First-principles data

| formula | space group | functional | remark | result |
|---|---|---|---|---|
| Tl₂BeSiTe₄ | I4̄2m, tetragonal | r²SCAN+rVV10 | without LO-TO splitting | ω_max(Γ) 432 1/cm |
| Y₃GaN | Pm3̄m, cubic | r²SCAN | - | calculated bandgap energy 0.00 eV |
| LaOs₂SiP | I4mm, tetragonal | optB86b-vdW | - | atomic volume 17.4 Å3/atom |
| ordered Hf₀.₅Ti₀.₅O₂ | Pnc2, orthorhombic | r²SCAN | - | atomic volume 11.3 Å3/atom |
| La₃TiSb₅ | P6₃/mcm, hexagonal | r²SCAN+rVV10 | - | largest principal value of ωp 4.53 eV; ωp,max/ωp,mid 2.3 |
| AlB2-type chromium diboride | P6/mmm, hexagonal | r²SCAN, from the optical spectrum | - | free-carrier plasma frequency ωp 4.21 eV |
| Co2NiBe3 | P4/nmm | r²SCAN | - | density 6.61 g/cm³; energy above the lowest-energy combination of other phases 2 meV/atom; cohesive energy per atom 4.54 eV atom⁻¹; N(EF) 0.45 per eV per atom |
| LaCoNiAl₅ | Imm2, orthorhombic | r²SCAN | - | electrical resistivity of a square nanowire 8 nm wide at 300 K (r2SCAN) 28.1 μΩ-cm |